{"compound": "antipolar orthorhombic Pbca ZrO2 with a titanium cation fraction of 6.25%", "system": "clamped to the polar phase's (111) plane at +1% biaxial strain, in its own lowest orientation, one quasi-random Zr30Ti2O64 cell", "method": "DFT (r2SCAN)", "remark": "not checked against measurements", "energy referenced to the polar Pca21 film [meV per formula unit]": 8.0}